When N on O's site next to a vacancy of Zn in wurtzite ZnO (P63mc) (charge -2, spin 1/2, about Cs symmetry, nucleus: Zn with 1 N at 1.91 Å and 3 O at 1.96 to 2.03 Å, 1.91 Å from the atom with the most spin) is calculated with PBEsol on HSE06 geometries (remark: the isotropic part lacks core polarization), the isotropic hyperfine coupling constant of ⁶⁷Zn is -29.3 MHz and the axial hyperfine parameter b(⁶⁷Zn) (where A∥ = a + 2b) is 3.73 MHz.
We ran DD-PBE0 on HSE06 geometries on Vac(In) in monoclinic InGaZnO₄ (IGZO) (No. 10) (Ga and Zn ordered in rows, charge 0, spin 1/2, on the In site with 6 O at a mean 2.19 Å, about C1 symmetry, nucleus: Zn with 5 O at 1.92 to 2.22 Å, 2.99 Å from the atom with the most spin) (remark: the state is in doubt; the isotropic part lacks core polarization) and found that its isotropic hyperfine coupling constant of ⁶⁷Zn is -4.76 MHz and its axial hyperfine parameter b(⁶⁷Zn) (where A∥ = a + 2b) is 0.49 MHz.
When the (Ge(Si)–Zn(Si)) defect complex in diamond cubic silicon (charge +1, spin 3/2, about C3v symmetry, nucleus: Zn with 3 Si at 2.44 to 2.45 Å and 1 Ge at 2.49 Å, part of the defect and with the most spin) is calculated with hybrid DFT (HSE06) (remark: the ground state is unsure; probably depends on the cell's size; sensitive to the k-mesh; the isotropic part lacks core polarization), the isotropic hyperfine coupling constant of ⁶⁷Zn is -20.0 MHz and the axial hyperfine parameter b(⁶⁷Zn) (where A∥ = a + 2b) is -0.10 MHz.